| compound | space group | system | functional | result | measured |
|---|---|---|---|---|---|
| Pt2 Ta5 V1 | P-4m2 | FM | WC | net magnetization 0.05 μB per atom | - |
| Cl2 Sn1 | Pnma | keeping the SnBr2 lattice | GW (G₀W₀@LDA) | calculated bandgap 4.35 eV | unstrained Cl2 Sn1 (Pnma): band gap = 3.9 eV |